Computed values

Compound  Space group  Method  Remark  Result
Sr4Bi2O  I4mm  r²SCAN  -  density ρ 5.85 g cm⁻³; energy relative to the most stable decomposition products -66 meV/atom; atomization energy per atom 3.80 eV atom⁻¹
F4 Li1 V1  P21/c, monoclinic  r²SCAN  the magnetic order is undecided  maximum local moment m_max 1.51 μB; net magnetization 0.36 T; energy of the lowest non-ferromagnetic order relative to the ferromagnetic state 0.0 meV per magnetic atom